First-principles data

| compound | space group | system | method | result |
|---|---|---|---|---|
| Pt1 Sn1 U1 | P-62m, No. 189 | - | DFT-HSE06 | net magnetic moment 1.04 μB/atom |
| P1 Rb1 Zn1 | P-6m2, No. 187 | (11-20) surface, 8.1 Å film | DFT-HSE06 | surface energy 0.41 J/m2 |
| Ag3 As1 S4 | Pmn2<sub>1</sub>, No. 31 | substitutional Ga on the As site (Ga<sub>As</sub>), 1 in 4 | DFT-PBEsol | substitution energy -0.66 eV |
| Pd7Ni5 | C2/m | (100) surface, 10.9 Å film | MEAM (force field) | surface energy 1.67 J/m2 |